| Formula | Space group | Theory | Result |
|---|---|---|---|
| AcYNa2S4 | P2/m | r2SCAN+rVV10 | effective mass of electrons 0.61 m_0 |
| SbSe2H | Pnma | r2SCAN+rVV10 | nearest-neighbour bond length d(H–Se) 1.48 Å; nearest-neighbour bond length d(Sb–Se) 2.59 Å |
| TaHfB2 | Amm2 | r2SCAN | σ_abs/V for a small spherical nanoparticle in water at λ = 400–700 nm 14 μm²/μm³; σ_abs/V for a small spherical nanoparticle in water at λ = 700–1350 nm 5.1 μm²/μm³ |
| CaNi2AsP | I4mm | r2SCAN | ρλ along the worst axis 14.2 ×10⁻¹⁶ Ω m² |